{"compound": "tetragonal Cu1 La1 Sb2", "space_group": "P4/nmm, No. 129", "method": "r²SCAN", "logarithmic average phonon frequency ω_log in r2SCAN [meV]": 8.3, "λL (clean limit, r2SCAN) [nm]": 52, "clean-limit coherence length (r2SCAN) [nm]": 547, "Fermi-surface variation of the superconducting energy gap Δ calculated with r2SCAN [%]": 141, "r2SCAN product λ⟨ω²⟩ of EPC constant and mean square phonon frequency [meV²]": 70}
{"compound": "cubic Cu1 Pt1 Sb1", "space_group": "F-43m, No. 216", "method": "r²SCAN", "logarithmic average phonon frequency ω_log in r2SCAN [meV]": 3.2, "λL (clean limit, r2SCAN) [nm]": 41, "clean-limit coherence length (r2SCAN) [nm]": 150, "Fermi-surface variation of the superconducting energy gap Δ calculated with r2SCAN [%]": 25, "r2SCAN product λ⟨ω²⟩ of EPC constant and mean square phonon frequency [meV²]": 62}
{"compound": "cubic Li1 Ru1 Sn1 Zr1", "space_group": "F-43m, No. 216", "method": "r²SCAN", "logarithmic average phonon frequency ω_log in r2SCAN [meV]": 16.8, "λL (clean limit, r2SCAN) [nm]": 69, "clean-limit coherence length (r2SCAN) [nm]": 17, "Fermi-surface variation of the superconducting energy gap Δ calculated with r2SCAN [%]": 18, "r2SCAN product λ⟨ω²⟩ of EPC constant and mean square phonon frequency [meV²]": 371}
{"compound": "C49 hafnium disilicide", "space_group": "Cmcm, No. 63", "method": "r²SCAN", "logarithmic average phonon frequency ω_log in r2SCAN [meV]": 23.9, "r2SCAN product λ⟨ω²⟩ of EPC constant and mean square phonon frequency [meV²]": 229}